DFT results

formula; case; functional; average bond distance r(Ge–F) [Å]; average Ge–OH bond length [Å]; mean bond length ⟨Ge–Ow⟩ [Å]; H-bond count with outer waters (solute as donor); count of accepted hydrogen bonds from outer-sphere water
[GeF4(OH)(H2O)]⁻ dissolved in water; octahedral, spin multiplicity 1; B3LYP-D4/C-PCM with 12 explicit outer waters; 1.837; 1.836; 1.980; 3; 7